Calculated properties

* ordered GaTe0.125Se0.875 (P3m1, no. 156): HSE06@PBE calculated band gap 1.22 eV
* scheelite-type AgTcO4, +1% axial strain in the [001] direction: DFT-PBE calculated band gap 1.80 eV
* LiSbSe2 (I41/amd, no. 141): HSEsol calculated band gap 0.00 eV
* trigonal Te, +1.5% (10-10) biaxial strain, out-of-plane dimension fixed: HSE06+D3(BJ) calculated band gap 0.59 eV; vs experimental value: unstrained Te (P3121): band gap 0.34 eV (300 K)